DFT results

- clean m-HfO2(-111), surface Hf atom (bonded to 5 O, and to Cl of the adsorbate; 0.9 Å below the adsorbate-free surface's top heavy atom; one of 2 alike) beside the adsorbed product of the step HfCl3* → HfCl2* + Cl* (earlier: HfCl4 dissociates at its bond to Cl), coverage 0.76 per nm²: PBEsol ΔSCF on r²SCAN+rVV10 geometries (remark: its lab check passed, but had no case like this; its calibration, in a metal, may not carry over; the product may have lower forms; less sure for a transition metal in a compound) Hf 4f7/2 XPS binding energy referred to the vacuum level of the surface before adsorption and calibrated to a single measured peak 21.35 eV
- F at the asymmetric 35.4° grain boundary (1 -4 1)/(-11 -4 5) (Σ27) in L12 Al3Sc, lowest arrangement found, 1.88 solute atoms per nm²: r2SCAN (remark: not checked against measurements; the solute changed the boundary's structure) segregation energy averaged over the solute atoms (from the most favourable site in bulk Al3Sc, negative for binding) -2.06 eV
- layered hexagonal (held flat) AlN with Mg on 25% of the cation sites and Ta on 12.5% of the cation sites, clamped to the wurtzite phase's (0001) plane at +2% biaxial strain, one quasi-random Al30Mg12Ta6N48 cell: PBEsol (remark: not checked against measurements) a-axis lattice constant 3.291 angstrom, cell parameter c 4.368 angstrom
- Si(111) whose top-layer Si atoms each carry one H, etch step (*Si)SiH3 → *SiH + SiH2(g) (SiH2 leaving), 1.15 nm² cell: ωB97M-V//r²SCAN+rVV10 (remark: r2SCAN+rVV10 missed its lab check on desorption; a structure isn't fully relaxed) E_rxn to the isolated products 2.71 eV
- reaction Rh(C2H4)2(Cp)* → Rh(cyclo[CCHCHCHCH])(C2H4)2* + H* on Rh(111): rev-vdW-DF2 breaking C-H bond distance at the TS 1.56 angstrom, TS imaginary mode frequency with a frozen slab (absolute value) 820 cm^-1, Bader charge on the adsorbate in the transition state (net) 0.08 e, ΔZPE‡ (forward) -0.13 eV
- wurtzite AlN with La on 16.7% of the cation sites, (0001) film at -1% biaxial strain, one quasi-random Al40La8N48 cell: LDA (remark: the same calculation in r2SCAN+rVV10 missed its lab check) piezoelectric coupling coefficient k_t^2 3.8 %
- amorphous 2:2:1 indium-gallium-zinc oxide, O atom (bonded to 2 In and 1 Ga; 3.74 Å from the defect) at interstitial H (charge +1; as a hydroxyl; nearest metals Ga at 2.4 Å, In at 2.5 Å, Ga at 2.7 Å, Ga at 2.8 Å and In at 3.2 Å): HSE06 on r²SCAN geometries (remark: such values missed their lab check; a learned potential made the glass) nuclear quadrupole coupling constant C_Q of ¹⁷O 4.00 MHz
- the aqueous cleavage of the Si-O bond of Si(OH)2-O in the ring Si(OH)2O(SiH2O)4 (a cluster model of SiO2) by HF with H3O⁺, 3 further explicit waters, etchant at 1 mol/L, its parts already together, associative path: ωB97M-V/C-PCM//B3LYP-D4 (remark: this method missed its lab check) Gibbs energy of the third reaction intermediate (adduct) minus the summed Gibbs energies of the individual reactants at 25 °C 34.9 kJ mol⁻¹, Gibbs free energy of the fourth transition state (Si-O bond cleavage) relative to the separated reactants at 25 °C 54.6 kJ mol⁻¹, relative free energy of the product complex (PC) at 25 °C, with the sum of the isolated reactants set to zero 10.2 kJ mol⁻¹